Simulation summary

Task: estimate the DFT-LDA result for the (100) surface of CuY₂Se (Cmcm) (thickness t = 15.4 Å) (remark: doubtful: it includes the strain energy of another functional's geometry).
Answer: surface formation energy 1.37 J m⁻²

Task: estimate the r2SCAN+D3(BJ)-ATM result for the (101) surface of Zr₂La₂O₅Te₂ (I4/mmm) (thickness t = 4.1 Å).
Answer: surface formation energy 0.84 J m⁻²

Task: estimate the rigid-ion Morse (force field) result for the (001) surface of stannic oxide (Fd3̄m) (thickness t = 4.5 Å).
Answer: surface formation energy 1.29 J m⁻²

Task: estimate the TM result for the (001) surface of scheelite-type RbO₄I (thickness t = 12.9 Å) (remark: doubtful: it includes the strain energy of another functional's geometry).
Answer: surface formation energy 0.21 J m⁻²

Q: What does GGA-PBEsol give for the (100) surface of ZnAuNi₂ (I4̄m2) (thickness t = 7.5 Å)?
A: The surface formation energy is 1.86 J m⁻².

Task: estimate the r²SCAN result for the (001) surface of HfCu₂BaSe₄ (I222) (thickness t = 12.7 Å).
Answer: surface formation energy 0.23 J m⁻²

Q: What does DFT-LDA give for the (010) surface of Ga₅ZnAg₆ (C2/m) (thickness t = 4.4 Å) (remark: doubtful: it includes the strain energy of another functional's geometry)?
A: The surface formation energy is 1.11 J m⁻².

Q: What does BEEF-vdW give for the (11-20) surface of AlBNP (P3m1) (9.5 Å film) (remark: doubtful: it includes the strain energy of another functional's geometry)?
A: The surface formation energy is 1.34 J m⁻².

Q: What does GGA-PBEsol give for the (101) surface of Fe₈Si (I4/mmm) (thickness t = 9.3 Å)?
A: The surface formation energy is 3.29 J m⁻².

Q: What does PBEsol+U give for the (010) surface of CoAuK₂O₄ (Amm2) (thickness t = 11.1 Å) (remark: doubtful: it includes the strain energy of another functional's geometry)?
A: The surface formation energy is -0.28 J m⁻².

Task: estimate the PET-MAD-S 1.6 (machine-learned potential) result for the (100) surface of RhRuBaP₂ (I4̄m2) (thickness t = 4.0 Å).
Answer: surface formation energy 1.31 J m⁻²

Q: What does HSE give for the (010) surface of MoW₄Ta (P2₁/m) (thickness t = 8.9 Å) (remark: doubtful: it includes the strain energy of another functional's geometry)?
A: The surface formation energy is 3.57 J m⁻².

Task: estimate the HSE result for the (100) surface of V8Ir (I4/mmm) (8.9 Å film) (remark: doubtful: it includes the strain energy of another functional's geometry).
Answer: surface formation energy 3.18 J m⁻²

Task: estimate the PBEsol+D3(BJ) result for the (001) surface of La₂Mg (Cmcm) (thickness t = 11.4 Å) (remark: doubtful: it includes the strain energy of another functional's geometry).
Answer: surface formation energy 1.12 J m⁻²

Task: estimate the r²SCAN result for the (001) surface of Ni₄CaGe₆ (I4̄2m) (thickness t = 8.7 Å).
Answer: surface formation energy 0.68 J m⁻²

Q: What does TM give for the (100) surface of Ru₂Cr (Pnma) (thickness t = 5.1 Å) (remark: doubtful: it includes the strain energy of another functional's geometry)?
A: The surface formation energy is 3.50 J m⁻².